r²SCAN gives ThMgAlH [P-6m2, no. 187] a density of 6.22 g/cm³, a cohesive energy of 3.66 eV/atom and a states at Fermi level of 0.075 per eV per atom.
r²SCAN gives TiPdCu₄ [F-43m, no. 216] a density of 8.89 g/cm³, a cohesive energy of 4.27 eV/atom and a states at Fermi level of 0.328 per eV per atom.
r²SCAN+rVV10 gives RbK₂Tl₂Cl₅ [Immm, no. 71] a density of 3.90 g/cm³, an energy above competing phases of 16 meV/atom and a cohesive energy of 3.24 eV/atom.
In experiments on Mn3B4 (Immm), the density is 5.99 g/cm³ (Ta3B4 type, X-ray density, X-ray diffraction). r²SCAN predicts that Mn₃B₄ [Immm, no. 71] has a density of 6.07 g/cm³, a cohesive energy of 5.31 eV/atom and a states at Fermi level of 0.261 per eV per atom.